Simulation summary

- aminated monoclinic HfO2(001), with 3.8 bridging NH2 and 3.8 bridging OH per nm², then modified (NH2 replaced by Cl: 0.9 per nm²), recoil ejection of HfCl from the surface, kick along the outward normal to the group HfCl as a whole, which has 5 Hf-O bonds to the surface and whose Hf lies 2.54 Å below the highest atom, 1.06 nm² cell at 0 K: r2SCAN meta-GGA mean length of its Hf-O bonds to the surface (before the kick) 2.10 Å, Hf-Cl bond length within the group (before the kick) 2.47 Å, total Bader charge of the group (before the kick) 1.86 e, Bader charge of the kicked Hf (before the kick) 2.56 e, mean Bader charge of the O bonded to it (before the kick) -1.30 e